monoclinic ZrO2 (space group P21/c), Mg on Zr's site next to interstitial H, charge 0, spin 1/2, about C1 symmetry, nucleus: O with 3 Zr at 2.08 to 2.17 Å and 1 O at 2.35 Å, 2.35 Å from the atom with the most spin by HSE06 hybrid DFT (remark: this charge is never the stable one) → net p spin on the atom (in its PAW sphere) 0.192 electrons
w-AlN, Al vacancy adjacent to a Ge dopant on an Al site, charge -1, spin 1/2, about Cs symmetry, nucleus: N with 3 Al at 1.87 Å, with the most spin by HSE06 hybrid DFT → net p spin on the atom (in its PAW sphere) 0.503 electrons